perturbation theory (r²SCAN) gives Ba2WO5 (Pnma) a high-frequency dielectric constant ε_∞ used in the AMSET calculation of 4.2.
perturbation theory (r²SCAN) gives Cd4ZnTe5 (R3m) a high-frequency dielectric constant ε_∞ used in the AMSET calculation of 7.6.
perturbation theory (r²SCAN) predicts that CdAlSbTe (R3m) has a high-frequency dielectric constant ε_∞ used in the AMSET calculation of 9.0.
perturbation theory (r²SCAN) gives Cu2InAlSe2S2 (P1) a high-frequency dielectric constant ε_∞ used in the AMSET calculation of 7.6.
perturbation theory (r²SCAN) predicts that InSb3Te6 (P2_1/m) has a high-frequency dielectric constant ε_∞ used in the AMSET calculation of 23.5.
perturbation theory (r²SCAN) predicts that HgZnTe2 (P-4m2) has a high-frequency dielectric constant ε_∞ used in the AMSET calculation of 10.4.
perturbation theory (r²SCAN) predicts that Mg4CdSe5 (I-4) (temperature: 600, bands: hse06, carriers: electrons, doping: 19) has a high-frequency dielectric constant ε_∞ used in the AMSET calculation of 4.6.
perturbation theory (r²SCAN) predicts that HgZnSeS (R3m) has a high-frequency dielectric constant ε_∞ used in the AMSET calculation of 8.0.
perturbation theory (r²SCAN) gives BiMgO3 (R3) a high-frequency dielectric constant ε_∞ used in the AMSET calculation of 5.1.